| Compound | Symmetry | Case | Theory | Bulk modulus B [GPa] |
|---|---|---|---|---|
| V<sub>12</sub>W<sub>2</sub>SiGe | Fm-3 | - | PET-OMat-S (machine-learned potential) | 195 |
| Cs2LuScSe4 | R-3m | - | SevenNet-0 (machine-learned potential) | 36 |
| KInSe<sub>2</sub> | R-3m | same cell size and shape as AgInSe<sub>2</sub> | DFT-PBEsol | 98 |
| Y<sub>3</sub>Sc<sub>2</sub>In<sub>2</sub>N<sub>7</sub> | I4/mmm | - | PET-OMat-S+D3(BJ) (machine-learned potential) | 169 |
| C<sub>26</sub>H<sub>17</sub>I<sub>2</sub>NO<sub>4</sub> | P-1 | - | SevenNet-l3i5+D3(BJ) (machine-learned potential) | 9 |
| NiAs-type PdTe | - | - | optB88-vdW | 92 |
| V<sub>5</sub>WRu<sub>4</sub> | P4/mmm | - | PET-OMat-S (machine-learned potential) | 231 |
| Cu<sub>3</sub>BrI<sub>2</sub> | Imm2 | - | DFT-r2SCAN | 45 |
| Co<sub>4</sub>AgAl<sub>5</sub> | P4/mmm | - | MACE-MPA-0 (machine-learned potential) | 162 |
| Mg<sub>3</sub>HfCo<sub>8</sub> | P3m1 | - | MACE-MPA-0 (machine-learned potential) | 137 |
| SrIn2As2 | R-3m | - | SevenNet-l3i5 (machine-learned potential) | 39 |
| WZn<sub>12</sub> | Im-3 | - | PET-OMat-S (machine-learned potential) | 81 |